{"compound": "AgMgZr", "system": "(110) slab, about 12 Å thick (on the ordered crystal's own axes), with Au for the outermost Ag", "method": "HSE", "density of states within about 0.2 eV of the Fermi level [states/eV per atom]": 0.493}
{"compound": "TiTa2Mo6", "space_group": "P-31m", "system": "(10-10) surface, 13.3 Å film", "method": "r2SCAN+SOC", "density of states within about 0.2 eV of the Fermi level [states/eV per atom]": 0.766}
{"compound": "FeGeRh2", "system": "(100) slab, about 8 Å thick (on the ordered crystal's own axes), with Mn for the outermost Fe", "method": "r²SCAN", "density of states within about 0.2 eV of the Fermi level [states/eV per atom]": 0.662, "spin polarisation near the Fermi level [%]": -18.80, "largest spin moment on one atom [μB]": 4.340}
{"compound": "monoclinic Al4Cu2Ti3", "space_group": "C2/m", "system": "(001) facet, 20.3 Å film", "method": "GGA-PBEsol", "density of states within about 0.2 eV of the Fermi level [states/eV per atom]": 0.611}
{"compound": "tetragonal Ga5SnTi4", "space_group": "P4/m", "system": "(110) facet, 4.5 Å film", "method": "HSE", "density of states within about 0.2 eV of the Fermi level [states/eV per atom]": 0.623}
{"compound": "In3Se2", "space_group": "Fdd2", "system": "(100) surface, 9.1 Å film", "method": "HSE", "density of states within about 0.2 eV of the Fermi level [states/eV per atom]": 0.307}
{"compound": "monoclinic SbSnTe3", "space_group": "P2_1/m", "system": "isolated sheet, 2 layers", "method": "optPBE-vdW", "density of states within about 0.2 eV of the Fermi level [states/eV per atom]": 0.517}
{"compound": "Ti2CSb", "space_group": "R-3m", "system": "(11-20) surface, 9.6 Å film", "method": "GGA-PBEsol", "density of states within about 0.2 eV of the Fermi level [states/eV per atom]": 0.735}